Calculations on p-type carriers in vimsite (CaB2O2(OH)4) with HSE06 with spin–orbit coupling yield a 900 K Seebeck coefficient when doped to 1e+18 carriers per cubic centimeter of 830 μV K⁻¹, a 900 K Seebeck coefficient when doped to 1e+19 carriers per cubic centimeter of 631 μV K⁻¹, a 900 K Seebeck coefficient when doped to 1e+20 carriers per cubic centimeter of 433 μV K⁻¹ and a 900 K Seebeck coefficient when doped to 1e+21 carriers per cubic centimeter of 236 μV K⁻¹.